According to WC, SrPt3P (space group I4mm, #107) has a density of states within about 0.2 eV of the Fermi level of 0.710 states/eV per atom.